First-principles data

[LAK on r²SCAN geometries] amorphous Ga-Zn oxide (Ga:Zn = 2:1), O atom (bonded to 2 Ga and 1 Zn; 2.81 Å from the defect) at an O vacancy (charge +2; the missing O was bonded to 3 Ga; nearest metals Ga at 2.3 Å, Ga at 2.4 Å, Ga at 2.7 Å, Zn at 2.9 Å and Ga at 3.1 Å) (remark: such values missed their lab check; a learned potential made the glass; includes a lasting rearrangement of the glass; the sign means little, as η is near 1): ¹⁷O quadrupolar coupling constant C_Q = -3.20 MHz
[LAK on r²SCAN geometries] In-Zn-O in the amorphous phase (In:Zn at. ratio 5:1), O atom (bonded to 4 In; 3.25 Å from the defect) at interstitial H (charge -1; as H on metal; nearest metals In at 1.7 Å, In at 1.8 Å, In at 2.7 Å, Zn at 3.4 Å and Zn at 3.6 Å) (remark: such values missed their lab check; a learned potential made the glass; usually not the lowest form at this charge): ¹⁷O quadrupolar coupling constant C_Q = -1.62 MHz
[HSE06 on r²SCAN geometries] amorphous In-Ga-Zn oxide (In:Ga:Zn = 3:1:1), O atom (bonded to 1 In, 1 Ga and 2 Zn; 3.27 Å from the defect) at an O vacancy with one H 2.2 Å away (charge -1; as H on metal; the missing O was bonded to 2 In and 1 Zn; the metals nearest to the vacant site are In at 1.6 Å, Zn at 1.7 Å, In at 2.4 Å, Ga at 3.3 Å and In at 3.5 Å) (remark: such values missed their lab check; a learned potential made the glass; it may ionize in a larger cell; metals trap two of the electrons, and in HSE06 such forms are almost never as stable as charge +1): ¹⁷O quadrupolar coupling constant C_Q = -1.83 MHz
[r²SCAN with semicore states] a-InGaZnO (In:Ga:Zn = 1:2:1), O atom (bonded to 1 In, 1 Ga and 2 Zn at 1.88 to 2.18 Å), undefected host, quenched structure no. 7 (remark: such values missed their lab check; a learned potential made the glass): ¹⁷O quadrupolar coupling constant C_Q = 2.66 MHz
[r²SCAN] In-Ga-O in the amorphous phase (In:Ga at. ratio 1:5), O atom (bonded to 3 Ga; 3.87 Å from the defect) at an O vacancy holding one H (charge -1; as H on metal; the missing O was bonded to 3 Ga; nearest metals Ga at 2.0 Å, Ga at 2.2 Å, Ga at 2.2 Å, Ga at 3.4 Å and In at 3.5 Å) (remark: such values missed their lab check; a learned potential made the glass; it may ionize in a larger cell; metals trap two of the electrons, and in HSE06 such forms are almost never as stable as charge +1): ¹⁷O quadrupolar coupling constant C_Q = 5.92 MHz, electric field gradient asymmetry parameter = 0.25
[r²SCAN with semicore states] In-Ga-O in the amorphous phase (In:Ga at. ratio 1:2), O atom (bonded to 3 Ga at 1.84 to 2.01 Å), undefected host, quenched structure no. 4 (remark: such values missed their lab check; a learned potential made the glass): ¹⁷O quadrupolar coupling constant C_Q = 5.28 MHz
[r²SCAN with semicore states] amorphous-phase In₂O₃, O atom (bonded to 4 In at 2.18 to 2.38 Å), undefected host, quenched structure no. 5 (remark: such values missed their lab check; a learned potential made the glass): ¹⁷O quadrupolar coupling constant C_Q = 3.97 MHz
[HSE06 on r²SCAN geometries] amorphous In-Ga-Zn oxide (In:Ga:Zn = 5:1:6), O atom (bonded to 1 In, 1 Ga and 1 Zn; 2.95 Å from the defect) at an O vacancy holding two H (charge +2; as one H on metal and a hydroxyl; the missing O was bonded to 4 Zn; nearest metals Zn at 1.9 Å, Zn at 1.9 Å, Zn at 2.0 Å, Zn at 2.0 Å and Ga at 3.6 Å) (remark: such values missed their lab check; a learned potential made the glass): ¹⁷O quadrupolar coupling constant C_Q = 4.89 MHz
[r²SCAN with semicore states] a-InGaZnO (In:Ga:Zn = 3:2:1), O atom (bonded to 2 In and 1 Ga at 1.81 to 2.23 Å), undefected host, quenched structure no. 3 (remark: such values missed their lab check; a learned potential made the glass): ¹⁷O quadrupolar coupling constant C_Q = 4.05 MHz
[r²SCAN with semicore states] a-InGaZnO (In:Ga:Zn = 2:3:1), O atom (bonded to 1 In and 2 Ga at 1.81 to 2.06 Å), undefected host, quenched structure no. 3 (remark: such values missed their lab check; a learned potential made the glass): ¹⁷O quadrupolar coupling constant C_Q = 6.05 MHz
[LAK on r²SCAN geometries] a-InGaZnO (In:Ga:Zn = 1:1:4), O atom (bonded to 3 In and 1 Zn; 3.16 Å from the defect) at an O vacancy with one H 4.2 Å away (charge -1; as H on metal; the missing O was bonded to 4 Zn; the metals nearest to the vacant site are Zn at 1.5 Å, Zn at 1.7 Å, In at 2.1 Å, Zn at 2.7 Å and Zn at 3.3 Å) (remark: such values missed their lab check; a learned potential made the glass; it may ionize in a larger cell; metals trap two of the electrons, and in HSE06 such forms are almost never as stable as charge +1): ¹⁷O quadrupolar coupling constant C_Q = 2.29 MHz
[HSE06 on r²SCAN geometries] low-density amorphous InGaZnO₄ (5.24 g/cm³), O atom (bonded to 2 In and 2 Zn; 3.78 Å from the defect) at an O vacancy with one H 2.6 Å away (charge -1; as H on metal; the missing O was bonded to 2 In and 2 Zn; the metals nearest to the vacant site are In at 1.6 Å, In at 2.0 Å, Zn at 2.2 Å, Zn at 2.3 Å and Ga at 3.4 Å) (remark: such values missed their lab check; a learned potential made the glass; metals trap two of the electrons, and in HSE06 such forms are almost never as stable as charge +1): ¹⁷O quadrupolar coupling constant C_Q = 1.91 MHz
[r²SCAN] amorphous-phase Ga₂O₃, O atom (bonded to 3 Ga; 2.52 Å from the defect) at interstitial H (charge -1; as H on metal; nearest metals Ga at 1.6 Å, Ga at 2.3 Å, Ga at 3.0 Å, Ga at 3.1 Å and Ga at 3.2 Å) (remark: such values missed their lab check; a learned potential made the glass; usually not the lowest form at this charge): ¹⁷O quadrupolar coupling constant C_Q = 6.21 MHz, electric field gradient asymmetry parameter = 0.28
[r²SCAN with semicore states] a-InGaZnO (In:Ga:Zn = 4:1:1), O atom (bonded to 1 In, 1 Ga and 1 Zn at 1.85 to 2.17 Å), undefected host, quenched structure no. 6 (remark: such values missed their lab check; a learned potential made the glass): ¹⁷O quadrupolar coupling constant C_Q = 2.61 MHz
[HSE06 on r²SCAN geometries] In-Ga-O in the amorphous phase (In:Ga at. ratio 2:1), O atom (bonded to 2 In and 1 Ga; 2.68 Å from the defect) at an O vacancy holding two H (charge 0; as two H on metals; the missing O was bonded to 4 In; nearest metals In at 2.2 Å, In at 2.2 Å, In at 2.3 Å, In at 2.4 Å and Ga at 3.7 Å) (remark: such values missed their lab check; a learned potential made the glass): ¹⁷O quadrupolar coupling constant C_Q = 5.93 MHz
[r²SCAN] a-InGaZnO (In:Ga:Zn = 10:1:1), O atom (bonded to 3 In and 1 Zn; 3.13 Å from the defect) at interstitial H (charge -1; as H on metal; nearest metals In at 1.8 Å, Zn at 2.2 Å, In at 2.8 Å, In at 3.2 Å and In at 3.2 Å) (remark: such values missed their lab check; a learned potential made the glass; usually not the lowest form at this charge; includes a lasting rearrangement of the glass): ¹⁷O quadrupolar coupling constant C_Q = 2.77 MHz, electric field gradient asymmetry parameter = 0.34
[HSE06 on r²SCAN geometries] In-Zn-O in the amorphous phase (In:Zn at. ratio 1:5), O atom (bonded to 4 Zn; 2.47 Å from the defect) at an O vacancy with one H 2.2 Å away (charge -1; as H on metal; the missing O was bonded to 4 Zn; the metals nearest to the vacant site are Zn at 1.6 Å, Zn at 1.6 Å, Zn at 1.9 Å, Zn at 2.3 Å and Zn at 3.4 Å) (remark: such values missed their lab check; a learned potential made the glass; it may ionize in a larger cell; metals trap two of the electrons, and in HSE06 such forms are almost never as stable as charge +1): ¹⁷O quadrupolar coupling constant C_Q = 1.82 MHz
[r²SCAN with semicore states] a-InGaZnO (In:Ga:Zn = 5:1:3), O atom (bonded to 2 In and 2 Zn at 1.92 to 2.20 Å), undefected host, quenched structure no. 5 (remark: such values missed their lab check; a learned potential made the glass): ¹⁷O quadrupolar coupling constant C_Q = 2.13 MHz
[HSE06 on r²SCAN geometries] In-Zn-O in the amorphous phase (In:Zn at. ratio 2:1), O atom (bonded to 3 In; 2.87 Å from the defect) at an O vacancy (charge +2; the missing O was bonded to 4 In; nearest metals In at 2.4 Å, In at 2.5 Å, In at 2.5 Å, In at 2.7 Å and Zn at 3.5 Å) (remark: such values missed their lab check; a learned potential made the glass): ¹⁷O quadrupolar coupling constant C_Q = 5.91 MHz
[r²SCAN] In-Ga-O in the amorphous phase (In:Ga at. ratio 1:1), O atom (bonded to 2 In and 1 Ga; 2.63 Å from the defect) at an O vacancy with one H 3.2 Å away (charge -1; as H on metal; the missing O was bonded to 3 In and 1 Ga; the metals nearest to the vacant site are Ga at 1.7 Å, In at 1.8 Å, In at 2.5 Å, Ga at 3.6 Å and Ga at 3.7 Å) (remark: such values missed their lab check; a learned potential made the glass; metals trap two of the electrons, and in HSE06 such forms are almost never as stable as charge +1): ¹⁷O quadrupolar coupling constant C_Q = 5.54 MHz, electric field gradient asymmetry parameter = 0.09
[r²SCAN with semicore states] In-Ga-O in the amorphous phase (In:Ga at. ratio 3:1), O atom (bonded to 3 In at 2.14 to 2.28 Å), undefected host, quenched structure no. 6 (remark: such values missed their lab check; a learned potential made the glass; the sign means little, as η is near 1): ¹⁷O quadrupolar coupling constant C_Q = 3.25 MHz
[LAK on r²SCAN geometries] a-InGaZnO (In:Ga:Zn = 4:2:3), O atom (neighbours Ga at 1.93 Å (which has 3 O), Zn at 2.06 Å (5 O), In at 2.11 Å (6 O), In at 2.30 Å (6 O); 3.07 Å from the defect) at an O vacancy (charge 0; the missing O was bonded to 1 In, 1 Ga and 1 Zn; nearest metals Ga at 1.7 Å, Zn at 1.9 Å, In at 2.4 Å, Zn at 3.0 Å and Zn at 3.5 Å) (remark: such values missed their lab check; a learned potential made the glass): ¹⁷O quadrupolar coupling constant C_Q = -2.07 MHz, electric field gradient asymmetry parameter = 0.61
[r²SCAN] Ga-Zn-O in the amorphous phase (Ga:Zn at. ratio 1:1), O atom (bonded to 2 Ga and 2 Zn; 3.55 Å from the defect) at interstitial H (charge +1; as a hydroxyl; nearest metals Zn at 2.3 Å, Zn at 2.4 Å, Zn at 2.4 Å, Zn at 2.6 Å and Ga at 3.6 Å) (remark: such values missed their lab check; a learned potential made the glass): ¹⁷O quadrupolar coupling constant C_Q = 1.61 MHz, electric field gradient asymmetry parameter = 0.54
[HSE06 on r²SCAN geometries] Ga-Zn-O in the amorphous phase (Ga:Zn at. ratio 5:1), O atom (of a hydroxyl; neighbours Ga at 1.89 Å (which has 4 O), Ga at 2.10 Å (6 O); H at 0.967 Å; 0.97 Å from the defect) at interstitial H (charge -1; as a hydroxyl; nearest metals Ga at 2.4 Å, Ga at 2.5 Å, Ga at 2.8 Å, Ga at 3.0 Å and Ga at 3.2 Å) (remark: such values missed their lab check; a learned potential made the glass; metals trap two of the electrons; includes a lasting rearrangement of the glass; the sign means little, as η is near 1): ¹⁷O quadrupolar coupling constant C_Q = 7.36 MHz, electric field gradient asymmetry parameter = 0.79